DFT results

Within r²SCAN, KAg4F7 (Cm) is found to have an electrons per atom (filled shells, K 3p) of 6.0, a band centre from the valence band top (filled shells, K 3p) of -11.33 eV, an electrons per atom (filled shells, Ag 4d) of 9.6, a band centre from the valence band top (filled shells, Ag 4d) of -1.79 eV, an electrons per atom (filled shells, F 2p) of 5.7 and a band centre from the valence band top (filled shells, F 2p) of -3.57 eV.
Within r2SCAN+U, tetragonal Sr$_2$MnSnO$_6$ (P4/mmm, #123) is found to have an electrons per atom (filled shells, O 2p) of 5.2 and a band centre from the valence band top (filled shells, O 2p) of -2.20 eV.
orthorhombic CaIn$_2$ (Imma, #74) was studied in r²SCAN, where its electrons per atom (filled shells, In 5s) equals 1.2, its band centre from the Fermi level (filled shells, In 5s) equals -6.10 eV, its electrons per atom (filled shells, In 5p) equals 2.5 and its band centre from the Fermi level (filled shells, In 5p) equals -2.80 eV.
Within r2SCAN+rVV10, hexagonal EuIn$_2$P$_2$ (P6$_3$/mmc, #194) is found to have an electrons per atom (filled shells, P 3p) of 3.8 and a band centre from the Fermi level (filled shells, P 3p) of -3.79 eV.